DFT results

crystal & symmetry & functional & linear birefringence & refractive index & experiment \\
\hline
As2O3 (arsenic trioxide) & P2_1 & r²SCAN, of the electrons alone, at long wavelengths & 0.177 & 1.911 & As2O3 (arsenolite, Fd-3m): refractive index 1.75 (cubic, isotropic); As2O3 (claudetite, P21/c): size of the birefringence 0.14 (greatest minus least index) \\